DFT results

formula & space group & system & theory & remark & work function Φ [eV] \\
\hline
Au3SbSn2 & - & slab model of the (110) surface, ≈13-Å-thick layer with the outermost Sn substituted by In, indices in the ordered crystal's lattice basis & DFT-PBEsol & - & 4.3 \\
CoGeNiZn(1 1 0) surface & No. 216 & thickness t = 4.0 Å & DFT-HSE06 & - & 4.6 \\
CuInSn & - & slab model of the (101) surface, thickness ≈ 11 Å, indexed as {111} in the underlying cubic cell, Au substituted for the outermost In & DFT-PBEsol & - & 4.5 \\
Ga6PdRu5(0 0 1) surface & No. 71 & thickness t = 6.4 Å & DFT-r2SCAN & - & 4.8 \\
Cu5PtSc6(0 1 0) surface & No. 65 & thickness t = 6.8 Å & DFT-r2SCAN & - & 3.5 \\
CaLa2Ni2(1 0 0) surface & No. 65 & thickness t = 8.3 Å & DFT (LDA) & - & 2.5 \\
BaAu2InSn & - & (100) film, about 9 Å thick & DFT-r2SCAN & - & 3.8 \\
CuTiZr2 & - & slab model of the (110) surface, ca. 11 Å thick & optB88-vdW & - & 4.1 \\
CoAu5In4 & Cm & (010) surface, 8.8 Å film & DFT-r2SCAN & doubtful & 4.4 \\
AsBa2Pt6Si(11-20) surface & No. 166 & thickness t = 10.0 Å & DFT-PBEsol & - & 4.4 \\
Hf4BiAsP2 & P-6m2 & (11-20) surface, 5.6 Å film & DFT-PBEsol & - & 4.1 \\
Al3RhSc3Si2(10-10) surface & No. 189 & thickness t = 22.8 Å & DFT-r2SCAN & - & 3.5 \\
Pd2Au2Ag3 & C2/m & (110) surface, 3.7 Å film & DFT (LDA) & - & 5.1 \\
Ge2Te2S & Cmc21 & (100) surface, 7.7 Å film & BEEF-vdW & - & 5.3 \\
Ti2CuAl & P21/m & (001) surface, 7.5 Å film & DFT-r2SCAN & - & 4.1 \\
Cu8P(1 0 0) surface & No. 139 & thickness t = 7.6 Å & DFT-HSE06 & doubtful & 4.5 \\